Simulation summary

With rev-vdW-DF2, we obtain for the neutral point defect V_{S} in CoSO in P3m1 (27-atom supercell, elemental reference states) a formation energy of 0.84 eV.
With DFT-LDA, we obtain for a neutral S-on-Ga antisite in In3GaSe2S2 in R3m (under +2.4% of biaxial strain in the (0001) plane (on the ordered crystal's own axes), 32-atom cell) (remark: doubtful) a net spin moment of the cell of 0.000 μB and a largest spin moment on one atom of 0.000 μB.
Calculations on the neutral point defect Cu_{i} in β-Ge3N4 (N-rich case, periodic cell with 28 atoms) with DFT (PBEsol) yield a formation energy of 3.15 eV.
Calculations on a 2D sheet of BiSbSeTe2 in R3m (2 ML) with HSE06@PBE yield a computed smallest direct gap of 0.736 eV.